Simulation summary

In the lab, Fe13Ge3 (Pm-3m) shows a = 5.763 Å. With PBEsol, we obtain for Fe13Ge3 (Pm-3m) a cell parameter a of 5.630 Å, a theoretical density of 8.784 g/cm³ and a mean NN distance of 2.426 Å. In the lab, unstrained MgO (periclase, cubic, Fm-3m) shows a density of 3.6 g/cm³. Calculations on MgO (R-3m) ((0001)-plane biaxial strain: +0.5%) with PBEsol yield a cell parameter a of 2.979 Å, a c lattice constant of 59.23 Å, a theoretical density of 3.527 g/cm³, a mean NN distance of 2.111 Å, a minimum first-shell coordination distance d_min of O of 2.104 Å and a maximum first-shell O–neighbour separation r_max of 2.153 Å.